Computed values

formula & space group & system & method & result \\
\hline
HfTa2C3 & Immm & - & PBE & density of states within about 0.4 eV of the Fermi level 0.280 states/eV per atom; Drude plasma energy (mean over directions) 6.573 eV; resistivity times mean free path, ρλ (mean over directions) 9.623 10⁻¹⁶ Ω m²; energy of mixing from TaC and HfC in the Fm-3m structure -29.87 meV/atom \\
ZrTa₂Ga₉ (100) surface & C2/m, #12 & 20.7 Å thin film & LDA & density of states within about 0.2 eV of the Fermi level 0.345 states/eV per atom \\